First-principles data

In4Bi in C2/m, No. 12, (010) face, film thickness 9.4 Å; GGA-PBEsol; mean distance to the nearest neighbour: 3.157 Å; distance between the film's outermost nuclei: 7.059 Å; shortest distance between two atoms: 3.089 Å
SrCaF2 in R-3m, (10-10) surface, 11.8 Å film; r²SCAN; mean distance to the nearest neighbour: 2.278 Å; distance between the film's outermost nuclei: 10.57 Å; shortest distance between two atoms: 2.103 Å
Ba4SiCl4 in C2/m, No. 12, (001) face, film thickness 9.7 Å; HSE; mean distance to the nearest neighbour: 3.132 Å; distance between the film's outermost nuclei: 7.535 Å; shortest distance between two atoms: 3.053 Å
YSc3Ni4 in R-3m, (10-10) surface, 6.4 Å film; r²SCAN; mean distance to the nearest neighbour: 2.597 Å; distance between the film's outermost nuclei: 5.265 Å; shortest distance between two atoms: 2.392 Å
TiCu8 in I4/mmm, No. 139, (100) face, film thickness 7.7 Å; r²SCAN; mean distance to the nearest neighbour: 2.499 Å; distance between the film's outermost nuclei: 6.386 Å; shortest distance between two atoms: 2.465 Å
NiAu6Cu5 in Immm, No. 71, (001) face, film thickness 11.9 Å; r²SCAN; mean distance to the nearest neighbour: 2.640 Å; distance between the film's outermost nuclei: 10.13 Å; shortest distance between two atoms: 2.609 Å
SrRuSi2 in P21/m, (100) surface, 9.0 Å film; r²SCAN; mean distance to the nearest neighbour: 2.548 Å; distance between the film's outermost nuclei: 8.014 Å; shortest distance between two atoms: 2.264 Å
ScNbCo2Sb2 in Pmn2_1, No. 31, (110) face, film thickness 11.3 Å; HSE; mean distance to the nearest neighbour: 2.463 Å; distance between the film's outermost nuclei: 10.61 Å; shortest distance between two atoms: 2.305 Å
WRh3Al2, thin (101)-oriented layer, ~11 Å thick ({301} of the parent tetragonal lattice), outermost Al replaced by Ga; GGA-PBEsol; mean distance to the nearest neighbour: 2.530 Å; height between the outermost atoms: 10.19 Å; distance from a replaced site to the nearest atom of the rest of the film: 2.481 Å
TiTa2Ru4Al, (110) film, about 9 Å thick, with Ga for the outermost Al; GGA-PBEsol; mean distance to the nearest neighbour: 2.584 Å; height between the outermost atoms: 7.090 Å; distance from a replaced site to the nearest atom of the rest of the film: 2.646 Å
TaNb4Se2S2 in C2/m, No. 12, (001) face, film thickness 13.9 Å; r²SCAN; mean distance to the nearest neighbour: 2.590 Å; distance between the film's outermost nuclei: 12.59 Å; shortest distance between two atoms: 2.519 Å
MgPdAuZn, thin (110)-oriented layer, thickness ~13 Å, Ag replacing the outermost Au atoms; GGA-PBEsol; mean distance to the nearest neighbour: 2.661 Å; height between the outermost atoms: 11.45 Å; distance from a replaced site to the nearest atom of the rest of the film: 2.701 Å
MgBe2S3 in Cc, (010) surface, 16.4 Å film; HSE; mean distance to the nearest neighbour: 2.131 Å; distance between the film's outermost nuclei: 14.75 Å; shortest distance between two atoms: 1.998 Å
MgScZr2 in P4mm, No. 99, (110) face, film thickness 11.1 Å; r²SCAN; mean distance to the nearest neighbour: 3.092 Å; distance between the film's outermost nuclei: 9.202 Å; shortest distance between two atoms: 3.011 Å
Ba3Pd3Cu, thin (001)-oriented layer, slab thickness of about 15 Å, indexed in the ordered cell, Pd atoms nearest the surface replaced with Pt; GGA-PBEsol; mean distance to the nearest neighbour: 2.794 Å; height between the outermost atoms: 12.84 Å; distance from a replaced site to the nearest atom of the rest of the film: 2.722 Å
WMo4Se10 in Cm, No. 8, two-dimensional (2D) nanosheet, 1 monolayer; r2SCAN+D3(BJ); mean distance to the nearest neighbour: 2.526 Å; height between the outermost atoms: 3.322 Å; lattice constant a: 3.304 Å; lattice constant b: 28.61 Å
Ga5PAs3Sb in Cm, No. 8, (010) face, film thickness 8.1 Å; HSE; mean distance to the nearest neighbour: 2.424 Å; distance between the film's outermost nuclei: 6.969 Å; shortest distance between two atoms: 2.331 Å
InAl3Sb4 in R3m, No. 160, (11-20) face, film thickness 6.6 Å; HSE; mean distance to the nearest neighbour: 2.681 Å; distance between the film's outermost nuclei: 5.226 Å; shortest distance between two atoms: 2.643 Å
LaCu2InO4 in P-3m1, No. 164, (11-20) face, film thickness 9.0 Å; HSE; mean distance to the nearest neighbour: 1.917 Å; distance between the film's outermost nuclei: 7.583 Å; shortest distance between two atoms: 1.802 Å
LaMn2GeSi in I4mm, (100) surface, 6.0 Å film; GGA-PBEsol; mean distance to the nearest neighbour: 2.469 Å; distance between the film's outermost nuclei: 4.091 Å; shortest distance between two atoms: 2.265 Å
Ti3Sb in Pm-3m, No. 221, (311) face, film thickness 12.4 Å; GGA-PBEsol; mean distance to the nearest neighbour: 2.767 Å; distance between the film's outermost nuclei: 11.07 Å; shortest distance between two atoms: 2.684 Å
Sn5STe4 in R-3m, (11-20) surface, 4.4 Å film; GGA-PBEsol; mean distance to the nearest neighbour: 2.832 Å; distance between the film's outermost nuclei: 2.286 Å; shortest distance between two atoms: 2.618 Å
ramsdellite-type titanium(IV) oxide, (100) face, film thickness 4.7 Å; r²SCAN; mean distance to the nearest neighbour: 1.822 Å; distance between the film's outermost nuclei: 4.091 Å; shortest distance between two atoms: 1.813 Å
LaYAgCu in F-43m, (110) surface, 12.7 Å film; r²SCAN; mean distance to the nearest neighbour: 2.986 Å; distance between the film's outermost nuclei: 10.80 Å; shortest distance between two atoms: 2.881 Å